Within HSE06 hybrid DFT, rhombohedral Rb2Ca3Si4Te4O24 (R-3) is found to have a theoretical band gap of 0.00 eV.